Computed values

Calculations on Sb substituting for Ge (site 2 of 2) in BaCaRh2Ge2 (P4mm) (1 in 8) with AM05 (remark: doubtful: the average over energy may be far from the value at the Fermi level itself, and can even change the other way) yield a N(E) within ~0.4 eV of E_F of 0.546 states/eV per atom. With DFT (PBEsol), we obtain for the (100) facet of Pt-Sn compound Pt₅Sn (C2/m, #12) (film thickness 12.5 Å) a WF of 5.1 eV. Calculations on Si5Ge3Sn2 (Cm) with r2SCAN meta-GGA yield a ΔE_f of 0.1 eV atom⁻¹. With DFT (PBEsol), we obtain for the (001) surface of LaAuZn2 (Cmcm) (6.8 Å film) a WF of 3.9 eV. Calculations on the (101̄0) facet of Nb-Cr-Fe compound Nb₂CrFe₃ (P6₃/mmc, #194) (film thickness 4.2 Å) with DFT (PBEsol) yield a magnetic moment per atom of 0.9 μB per atom. With HSE06 hybrid DFT, we obtain for Be substituting for B in InAl2BP4 (Amm2) (1 in 4) (remark: doubtful: it includes the strain energy of another functional's geometry) a substitution energy of -1.0 eV. With BEEF-vdW, we obtain for the barium zinc antimonide BaZn₂Sb₂ (I4/mmm, #139) a N(E) within ~0.4 eV of E_F of 0.179 states/eV per atom. With DFT (PBEsol), we obtain for GePdSe (Pca2₁, #29) a ΔE_f of -0.5 eV atom⁻¹.